CuIn3As2Te2 (P-4m2) by LDA -> calculated gap between filled and empty levels 0.000 eV
Rb2K2CdP2 (R-3m), Ba-on-Rb substitution, 1 of 8 replaced by HSE06 -> calculated gap between filled and empty levels 0.000 eV
fergusonite YNbO4, Se-on-Nb substitution, 1 of 4 replaced by PBEsol -> calculated gap between filled and empty levels 0.476 eV
InGa5AsSb5 (P3m1), neutral Sb antisite on the Ga site (site 5 of 5), 36 atoms per supercell by TM -> calculated gap between filled and empty levels 0.000 eV
HfTiZn2 (P4/mmm), Nb-on-Ti substitution, 1 of 8 replaced by HSE06 -> calculated gap between filled and empty levels 0.000 eV
WMoSTe3 (Cm), V substituting for W, 1 in 4 by r²SCAN (remark: doubtful: the moment doesn't fit the electron count, so bands are partly filled on this k-mesh) -> calculated gap between filled and empty levels 0.000 eV
Ga4Al3P2As5 (Cm), neutral As vacancy (site 5 of 5), 42 atoms per supercell by DD-r²SCANH -> calculated gap between filled and empty levels 0.898 eV, net spin moment of the cell 1 μB, largest spin moment on one atom 0.187 μB
LaGaSbBi (C2221) by HSE06 -> calculated gap between filled and empty levels 0.000 eV
In4Al3As4Sb3 (Cm), neutral In vacancy (next to 3 As and 1 Sb), 42 atoms per supercell by HSE12 (remark: doubtful: the moment doesn't fit the electron count, so bands are partly filled on this k-mesh) -> calculated gap between filled and empty levels 0.000 eV, net spin moment of the cell 0.500 μB, largest spin moment on one atom 0.093 μB
Mn3Sn2S2 (R-3m), neutral S vacancy, 28-atom cell by LDA (remark: doubtful: the moment doesn't fit the electron count, so bands are partly filled on this k-mesh) -> calculated gap between filled and empty levels 0.000 eV
US2O9 (P-1), N-on-O substitution (site 2 of 9), N doping level: 2.78% by r²SCAN -> calculated gap between filled and empty levels 1.697 eV
TlSe-type InGaTe2, vanadium-on-Ga substitution, 1 of 8 replaced by HSE06 -> calculated gap between filled and empty levels 0.122 eV, net spin moment of the cell 2 μB, largest spin moment on one atom 2.101 μB